Calculated properties

rhombohedral ordered Al0.5Ga0.5P0.5As0.5 (R3m, rhombohedral), (1+1) SL
functional: GW (G₀W₀@PBE)
theoretical band gap: 2.09 eV

orthorhombic ZnCdPdHf (Pmmm, orthorhombic)
functional: rSCAN
remark: doubtful: it includes the strain energy of another functional's geometry
formation energy: -0.27 eV per atom